With ωB97X-D3(BJ), we obtain for the precursor complex for gas-phase conversion of MoOCl4 and SiF(OSiH3)3 into MoOCl3F and SiCl(OSiH3)3 (singlet; second reactant: a molecular model of a fluoride; surface modeled: silica) a d(Mo–Cl) for the bond broken by the reaction of 2.30 angstrom, a Mayer bond order of the reaction's scissile Mo–Cl bond of 1.02, a d(Si–F) for the bond broken by the reaction of 1.62 angstrom, a Mayer bond order of the reaction's scissile Si–F bond of 0.96, a Mo–F separation for the bond created by the reaction of 2.55 angstrom and a Mayer bond order of the Mo–F bond formed in the reaction of 0.12.